DFT (r2SCAN) run on niobium vanadium oxide (NbVO₅) [Pnma] finished: ΔEf = -2.73 eV per atom